Q: What does DD-RSH-CAM give for a substitutional In impurity at the Cd site (In_Cd) in Cu2CdGeSeS3 in Cm?
A: The transition level ε(1+/0) measured from the VBM is 1.85 eV and the transition level ε(1+/0) measured down from the CBM is 0.01 eV.

Task: estimate the r2SCAN+rVV10 result for a random alloy of Hg0.486Cd0.514Te in F-43m.
Answer: alloy formation energy relative to the end members 3.8 meV/atom, mixing enthalpy interaction parameter 0.030 eV per shared site, mass per unit volume 6.77 g cm⁻³ and excess volume relative to Vegard's law -0.1 %

Q: What does r2SCAN+rVV10 with HSE06 band edges give for H in an interstitial position (H_i) in Cu2GaAlTe4 in I-4 (at the chemical potential limit most favorable to the defect)?
A: The midgap formation energy is 1.72 eV.

Task: estimate the r2SCAN with HSE06 band edges result for a substitutional Li impurity at the Sr site (Li_Sr) in cubic perovskite SrSiO3 (at the chemical potential limit most favorable to the defect) (remark: further charges may be stable).
Answer: defect formation energy of the +1 charge state for EF at the valence band edge 2.54 eV, defect formation energy of the 0 charge state for EF at the valence band edge 2.09 eV and defect formation energy of the -1 charge state for EF at the valence band edge 2.72 eV

Q: What does r2SCAN with HSE06 band edges give for N on Se's site in Ta2Pt3Se8 in Pbam (site 4g at 0.03 0.84 0)?
A: The transition level ε(1+/1−) measured from the VBM is 0.23 eV and the transition level ε(1+/1−) measured down from the CBM is 0.94 eV.

Task: estimate the HSE06 result for the (110) surface of Ga2SiSe in I-42d (ending in Ga over SiSe, from the bulk band edges).
Answer: conduction band minimum below the vacuum level 3.65 eV

Task: estimate the r2SCAN+rVV10 result for the (110) surface plane of HgCd7Te8 in F-43m (top layer Cd4Te4, then HgCd3Te4, from the bulk band edges).
Answer: conduction band minimum below the vacuum level 4.58 eV

Q: What does r2SCAN+rVV10 give for the (001) surface plane of Sr2Bi in I4/mmm (top layer Sr, then Bi)?
A: The γ_surf is 0.52 J/m².

Task: estimate the r2SCAN+rVV10 result for the (10-10) surface plane of Ba3Sr3As2P4 in P-62m (top layer Ba, then 2 P, from the bulk band edges).
Answer: E_vac − E_VBM 2.68 eV

Task: estimate the r²SCAN result for the (001) surface of SrPt2Al2 in I4/mmm (ending in half a plane of Sr over Pt).
Answer: mean tensile surface stress (τ11 + τ22)/2 0.9 N/m

Q: What does HSE06 give for the (10-14) surface plane of α-FeF3 (top layer F, then FeF, from the bulk band edges)?
A: The conduction band minimum below the vacuum level is 6.83 eV.

Q: What does HSE06 give for O on P's site in AgIn3P2Se2 in P-4m2?
A: The transition level ε(1+/0) measured from the VBM is 0.85 eV and the transition level ε(1+/0) measured down from the CBM is 0.09 eV.

Task: estimate the r2SCAN+rVV10 with HSE06 band edges result for a Te antisite on the Cd site (Te_Cd) in HgCdTe2 in P-4m2 (remark: further charges may be stable).
Answer: transition level ε(2+/1+) measured from the VBM 0.13 eV, transition level ε(2+/1+) measured down from the CBM 0.59 eV, transition level ε(1+/0) measured from the VBM 0.30 eV and transition level ε(1+/0) measured down from the CBM 0.42 eV

Task: estimate the r²SCAN result for the (101) surface plane of Sr2Cu2ZnO2S2 in I4/mmm (top layer a half layer of ZnO, then S).
Answer: Δz of surface O (positive away from the slab center) -0.02 Å and Δz of surface Zn (positive away from the slab center) -0.06 Å

Task: estimate the r2SCAN with HSE06 band edges result for a substitutional Hf impurity at the La site (Hf_La) in La2(SeO3)3 in Pnma.
Answer: zero-phonon line energy E_ZPL for capture of a hole by the defect with charge -1 2.62 eV, lattice reorganization energy λ (h⁺ capture, initial q = -1) 0.99 eV, ⟨ħω⟩ (h⁺ capture, initial q = -1) 54 meV, classical barrier for nonradiative hole capture in charge state -1 0.67 eV, vertical emission energy for radiative hole capture by the -1 state 1.63 eV and emission bandwidth at 300 K for hole capture by a center of charge -1 0.62 eV

Task: estimate the r²SCAN result for a random alloy of ScInSi2O7 in C2/m.
Answer: formation energy from the elements -2.97 eV atom⁻¹